Computed values

Calculations on fcc Ir Σ27 (1 -4 1)/(-11 -4 5) asymmetric grain boundary (θ = 35.4°) with interstitial O (site ranked 3 of 123 from the most stable by a learned potential, 1.06 solute atoms per nm²) with r2SCAN (remark: not checked against measurements; the solute changed the boundary's structure) yield a segregation energy relative to the most stable bulk Ir site (negative = bound) of -2.33 eV.